TlPdNb2O8 [P-1] | DFT (r2SCAN) | cell volume per atom: 12 Å³/atom
Ni3AuAs2Se2 [P-3m1, #164] | DFT (r2SCAN) | ΔHf: -0.2 eV atom⁻¹
K2MgSiS4 [I-4, #82] | HSEsol | cell volume per atom: 25 Å³/atom
MnO [I-4m2] | PBE+U | computed minimum direct band gap: 1.01 eV
Li2Hg2S3 [Fmm2] | DFT (r2SCAN) | density: 5.09 g/cm^3 | atomization energy per atom: 2.60 eV atom⁻¹
LuMgAl [Imma] | DFT (r2SCAN) | density: 5.82 g/cm^3 | energy relative to competing phases: 39 meV/atom | atomization energy per atom: 3.47 eV atom⁻¹ | density of states at the Fermi level: 0.63 per eV per atom
Au2O(SO4) [Cmme, #67] | hybrid DFT (HSE06) | computed minimum direct band gap: 1.64 eV
TaMn4Co10Ge5 [I4/m, #87] | DFT (r2SCAN) | cell volume per atom: 12 Å³/atom
RbLiCd3S4 [Cm, #8] | hybrid DFT (HSE06) | computed bandgap energy: 2.6 eV
Ca6MgHg2 [P-62m, #189] | DFT (r2SCAN) | density: 3.69 g/cm^3 | energy relative to competing phases: 59 meV/atom | atomization energy per atom: 1.95 eV atom⁻¹ | density of states at the Fermi level: 0.92 per eV per atom
La6Mn4P4O7 [P-4m2, #115] | hybrid DFT (HSE06) | computed bandgap energy: 1.7 eV
K2TlInI4 [Fmmm, #69] | hybrid DFT (HSE06) | computed minimum direct band gap: 3.30 eV
RbGa15O23 [R-3m, #166], non-spin-polarized | DFT (r2SCAN) | ΔHf: -2.0 eV atom⁻¹
CoNi14In7 [Amm2, #38], compare: mixture | LDA against the same mixture relaxed again | ΔE_LDA vs. competing-phase mixture: 37 meV/atom
Rb2MnF4 [I4/mmm] | DFT (r2SCAN) | density: 4.05 g/cm^3 | energy relative to competing phases: -4 meV/atom | atomization energy per atom: 4.15 eV atom⁻¹; vs experiment: density 3.95 g/cm³ (K2NiF4 type, 293 K, pycnometry)
K2MnO3 [C2/c, #15] | r2SCAN+U | magnetization M: 0.0 μB per atom
InGaSe2 [R3m, #160] | DD-r2SCANH with spin-orbit coupling | bandgap difference (lowest direct − fundamental, DD-r2SCANH): 0.00 eV
GdCo3Si2 [P6/mmm, #191] | DFT (r2SCAN) | density: 8.00 g/cm^3 | atomization energy per atom: 5.14 eV atom⁻¹ | density of states at the Fermi level: 0.38 per eV per atom
CrMoF6 [P21/c, #14] | r2SCAN+U fit to orders | width of the magnon spectrum from mapping the energies of magnetic orders onto a spin model: 12 meV | θCW (fit to energies of magnetic configurations): -35 K | magnon velocity from energy mapping: 1.5 km s⁻¹ | mean-field T_N from exchange constants fitted to magnetic orderings: 56 K
Tl2MnSnSe4 [I-42m, #121] | hybrid DFT (HSE06) | computed minimum direct band gap: 1.04 eV
CoO(OH) [R3m, #160] | DFT (r2SCAN) | ΔHf: -1.2 eV atom⁻¹
Sb4Se3S3 [Pmc21, #26] | r2SCAN+D4 | magnetization M: 0.0 μB per atom
CeNi5Si3 [Cmcm, #63] | DFT (PBE) | cell volume per atom: 14 Å³/atom
Pt3GeBi5 [P31m] | r2SCAN+rVV10 | magnetization M: 0.0 μB per atom
CdB6O10 [C2, #5] | DFT (r2SCAN) | magnetization M: 0.0 μB per atom
K2NiF4-type Rb2MgF4 [I4/mmm, #139] | hybrid DFT (HSE06) | ΔHf: -3.2 eV atom⁻¹
MgScAlO4 [R3m] | DFT (r2SCAN) | modulus of elasticity in shear: 81 GPa | modulus of elasticity: 211 GPa
KAsO3 [Pbcm, #57] | G0W0 with the Bethe-Salpeter equation (from r2SCAN) | computed G0W0+BSE optical gap: 5.20 eV | G0W0-BSE energy of the first direct exciton: 5.20 eV | computed exciton binding energy included in the optical gap: 1.08 eV
BeAl2VO6 [Pna21, #33] | r2SCAN+U | modulus of elasticity in shear: 141 GPa | modulus of elasticity: 352 GPa
AgScP2Se6 [P-31c, #163], start: r²SCAN | GW (G0W0@r2SCAN) | computed bandgap energy: 2.7 eV
K2MnCl5 [P4/mmm], transition: Néel | r2SCAN linear response | paramagnetic Curie temperature θp from linear-response theory: -262 K | width of the magnon spectrum calculated by linear response: 38 meV | magnon velocity from linear response: 27.8 km s⁻¹
Tl2PbTe2 [R-3m] | r2SCAN+rVV10 | cell volume per atom: 36 Å³/atom